Calculated properties

Y2FeIn (space group P4/mmm) was studied in DFT (r2SCAN), where its resistivity × MFP, worst axis equals 31.2 ×10⁻¹⁶ Ω m² and its degree of transport spin polarisation equals 42 %.

Within DFT (r2SCAN), Zr3Co8Al (space group P3m1) is found to have a resistivity × MFP, worst axis of 62.4 ×10⁻¹⁶ Ω m².

Within DFT (r2SCAN), Ba4Si3Zn (space group Pmm2, No. 25) is found to have a resistivity × MFP, worst axis of 359 ×10⁻¹⁶ Ω m².

Cu3La4Si (space group Pmm2, No. 25) was studied in DFT (r2SCAN), where its resistivity × MFP, worst axis equals 167 ×10⁻¹⁶ Ω m².

Within DFT (r2SCAN), MnSe2Zr6 (space group P-62m, No. 189) is found to have a resistivity × MFP, worst axis of 40.9 ×10⁻¹⁶ Ω m² and a degree of transport spin polarisation of 37 %.

Pu2S6U (space group Immm, No. 71) was studied in DFT (r2SCAN), where its resistivity × MFP, worst axis equals 131 ×10⁻¹⁶ Ω m² and its degree of transport spin polarisation equals 100 %.

La2MgRh3Sb4 (space group P-4m2) was studied in DFT (r2SCAN), where its resistivity × MFP, worst axis equals 40.9 ×10⁻¹⁶ Ω m².

Pd2Pt3Ti3 (space group Immm, No. 71) was studied in DFT (r2SCAN), where its resistivity × MFP, worst axis equals 57.6 ×10⁻¹⁶ Ω m².

Within DFT (r2SCAN), Ni4Sn6Y (space group I-42m, No. 121) is found to have a resistivity × MFP, worst axis of 24.8 ×10⁻¹⁶ Ω m².

Co2NbRh (space group P4/mmm, No. 123) was studied in DFT (r2SCAN), where its resistivity × MFP, worst axis equals 13.8 ×10⁻¹⁶ Ω m² and its degree of transport spin polarisation equals -43 %.

AuNiSr3 (space group C2/m, No. 12) was studied in DFT (r2SCAN), where its resistivity × MFP, worst axis equals 43.6 ×10⁻¹⁶ Ω m² and its degree of transport spin polarisation equals 8 %.

Within r2SCAN+rVV10, SbSe3Y4 (space group I4/mmm, No. 139) is found to have a resistivity × MFP, worst axis of 16.5 ×10⁻¹⁶ Ω m².

Co2InV (space group P4/mmm, No. 123) was studied in DFT (r2SCAN), where its resistivity × MFP, worst axis equals 117 ×10⁻¹⁶ Ω m² and its degree of transport spin polarisation equals 6 %.

Al4Ca2CuZn3 (space group P-4m2, No. 115) was studied in DFT (r2SCAN), where its resistivity × MFP, worst axis equals 14.1 ×10⁻¹⁶ Ω m².

Within r2SCAN+rVV10, Nb2Se3 (space group P21/m) is found to have a resistivity × MFP, worst axis of 131 ×10⁻¹⁶ Ω m² and a degree of transport spin polarisation of -4 %.

Within DFT (r2SCAN), Ir2NiPt2Rh4 (space group C2/m, No. 12) is found to have a resistivity × MFP, worst axis of 13.0 ×10⁻¹⁶ Ω m².

Nb5Mn4Fe (space group P4/mmm) was studied in DFT (r2SCAN), where its resistivity × MFP, worst axis equals 22.5 ×10⁻¹⁶ Ω m² and its degree of transport spin polarisation equals -23 %.

CoRh5Ti6 (space group Cmmm, No. 65) was studied in DFT (r2SCAN), where its resistivity × MFP, worst axis equals 12.8 ×10⁻¹⁶ Ω m².

Within DFT (r2SCAN), La5Sn (space group Cmmm, No. 65) is found to have a resistivity × MFP, worst axis of 19.1 ×10⁻¹⁶ Ω m² and a degree of transport spin polarisation of 1 %.

Within DFT (r2SCAN), C2IrLa (space group Amm2, No. 38) is found to have a resistivity × MFP, worst axis of 61.8 ×10⁻¹⁶ Ω m².

Within DFT (r2SCAN), CaGa4Pt (space group Cmcm, No. 63) is found to have a resistivity × MFP, worst axis of 23.0 ×10⁻¹⁶ Ω m².

Within DFT (r2SCAN), Ag5CuSe4 (space group Immm, No. 71) is found to have a resistivity × MFP, worst axis of 37.0 ×10⁻¹⁶ Ω m².

Sr3LaCu2O8 (space group Amm2) was studied in DFT (r2SCAN), where its resistivity × MFP, worst axis equals 299 ×10⁻¹⁶ Ω m².

NSnTi6 (space group R-3m, No. 166) was studied in DFT (r2SCAN), where its resistivity × MFP, worst axis equals 33.9 ×10⁻¹⁶ Ω m².

AgCu2La3 (space group P4/mmm, No. 123) was studied in DFT (r2SCAN), where its resistivity × MFP, worst axis equals 16.6 ×10⁻¹⁶ Ω m².

Within r2SCAN+U, Co2O8Sr3Y (space group Pm, No. 6) is found to have a resistivity × MFP, worst axis of 689 ×10⁻¹⁶ Ω m² and a degree of transport spin polarisation of 100 %.

Within DFT (r2SCAN), Au2Ga2SnSr (space group P-3m1, No. 164) is found to have a resistivity × MFP, worst axis of 34.8 ×10⁻¹⁶ Ω m².

Within DFT (r2SCAN), BaRhZn3 (space group Imma, No. 74) is found to have a resistivity × MFP, worst axis of 30.6 ×10⁻¹⁶ Ω m².

Within r2SCAN+rVV10, Ag5GaTe6 (space group C2/m, No. 12) is found to have a resistivity × MFP, worst axis of 24.0 ×10⁻¹⁶ Ω m².

Within r2SCAN+U, double perovskite CuO6OsSr2 is found to have a resistivity × MFP, worst axis of 37.0 ×10⁻¹⁶ Ω m² and a degree of transport spin polarisation of 100 %.

Ag2Ga5Zn (space group C2/m, No. 12) was studied in DFT (r2SCAN), where its resistivity × MFP, worst axis equals 10.8 ×10⁻¹⁶ Ω m².

RbAu5 (space group P6/mmm) was studied in DFT (r2SCAN), where its resistivity × MFP, worst axis equals 22.8 ×10⁻¹⁶ Ω m².